Q: What does DFT-HSE06 give for cubic ZrCoAs (space group F-43m, no. 216) (biaxial ε∥ = +1.2%, (001) plane)?
A: The calculated bandgap is 1.81 eV.

Task: estimate the DFT-r2SCAN result for orthorhombic Pb3Sn2S5 (space group Immm, no. 71).
Answer: volume per atom 25.8 Å³/atom

Q: What does DFT-r2SCAN give for Mo3CuAl2 (space group P2/m)?
A: The avg. NN distance at the Mo site (12 neighbors) is 2.753 Å.

Task: estimate the DFT (LDA) result for RhCu (space group I41/amd) (remark: doubtful: it includes the strain energy of another functional's geometry).
Answer: formation energy per atom 0.10 eV/atom